First-principles data

Ga4PAs2Sb (Pm), Se substituting for As (site 1 of 2), 1 in 8 by optB88-vdW (remark: doubtful: it includes the strain energy of another functional's geometry) → substitution energy -0.15 eV
BeNi2Si (P4/mmm, #123), Vac(Be)^0 defect, 32-atom cell by DFT (r2SCAN) → mean outward shift of the defect site's first shell of neighbours 0.006 Å, largest shift of a host atom 0.040 Å
Ni5GaBi (P4/mmm, #123), Sn(Bi) defect, 1 in 4 by MACE-MPA-0 (machine-learned potential) → substitution energy -0.60 eV
CdAlCl4 (P-1, #2) by HSE06+D3 → calculated smallest direct gap 4.045 eV
RbKCaH4 (I4mm, #107), Vac(H)^0 defect (site 3 of 3), 35-atom cell, from the pure elements by hybrid DFT (HSE06) (remark: doubtful: it includes the strain energy of another functional's geometry) → formation energy 1.29 eV
Ag3Cu (P-6m2), (11-20) surface, 8.4 Å film by r2SCAN+D4 → calculated band gap 0.00 eV
Ir2Co2NiAl5 (110) (P2/m, #10), 7.9 Å film by DFT (r2SCAN) → mean distance to the nearest neighbour 2.422 Å, distance between the film's outermost nuclei 7.142 Å, shortest distance between two atoms 2.314 Å
WTiSi2C4 (P3m1, #156) by PET-MAD-S 1.6 (machine-learned potential) → lowest optical phonon at the zone centre (negative if imaginary) 97.34 cm⁻¹
Hf4Cr3C2N5 (R3m, #160), S(N) defect (site 1 of 5), 6.67% S by TASK (remark: doubtful: the cells may differ in a second way, such as a distortion that only some of them made, so their differences needn't come from the stated change) → density of states within about 0.4 eV of the Fermi level 0.314 states/eV per atom, spin polarisation near the Fermi level 54.81 %, net spin moment of the cell 26.65 μB, largest spin moment on one atom 3.218 μB
Ta3Al2 (P4/mbm) by DFT (PBEsol) → elastic constant C33 279.7 GPa, elastic constant C44 142.4 GPa, Poisson's ratio (Hill average) 0.240, longitudinal speed of sound in a polycrystal 5.326 km/s, transverse speed of sound in a polycrystal 3.114 km/s, elastic Debye temperature 403.4 K
SnGeSi4 (Pm, #6), Ga(Si) defect (site 4 of 8), 1 in 16 by DFT (r2SCAN) → lattice constant a 6.898 Å, lattice constant b 3.984 Å, lattice constant c 9.959 Å, mean distance from the doped site to its 4 nearest neighbours 2.461 Å, change in volume per atom 0.153 %
CrNi6Sb (P4/mmm, #123), Vac(Cr)^0 defect, 32-atom cell by DFT (r2SCAN) (remark: doubtful: the cells may be in different spin or electronic states, so their differences needn't come from the stated change) → density of states within about 0.4 eV of the Fermi level 0.886 states/eV per atom, spin polarisation near the Fermi level 2.12 %, net spin moment of the cell 16.15 μB
CaPt3PdB (P6/mmm), neutral Pt-on-Pd antisite, 36-atom cell by r2SCAN+SOC → density of states within about 0.4 eV of the Fermi level 0.422 states/eV per atom
Ta5W3 (P4/mmm), neutral W-on-Ta antisite (site 2 of 3), 32-atom cell by AM05 → density of states within about 0.4 eV of the Fermi level 0.867 states/eV per atom
CuZrF6 (001) (C2/m, #12), 12.4 Å film by DFT (r2SCAN) → ionization potential 8.01 eV
GaAlBN3 (Cmc2_1, #36), Vac(N)^0 defect (site 1 of 3), 24-atom cell by DFT (PBEsol) (remark: doubtful) → net spin moment of the cell 0.141 μB, largest spin moment on one atom 0.012 μB